Computed values

According to ωB97X-D3(BJ), the transition state of the gas-phase ligand exchange IrH3F3 + AlH3 → IrH4F2 + AlH2F (quartet path) has a r_Al–F (forming bond) of 1.76 Å and a Mayer bond order of the forming Al-F bond of 0.76.
According to ωB97X-D3(BJ), an intermediate along the gas-phase ligand metathesis ZrF₄ + Al(N(CH₃)₂)3 → Zr(N(CH₃)₂)F₃ + Al(N(CH₃)₂)2F (singlet, with both the old and the new bonds) has a d(Al–F) for the bond formed by the reaction of 1.79 Å and an Al-F MBO (bond formed on reaction) of 0.71.
At the ωB97X-D3(BJ) level, the post-reaction complex for the gas-phase ligand metathesis WH₃F₃ + AlH₃ → WH₄F₂ + AlH₂F (singlet) shows a d(Al–F) for the bond formed by the reaction of 1.65 Å and an Al-F MBO (bond formed on reaction) of 1.09.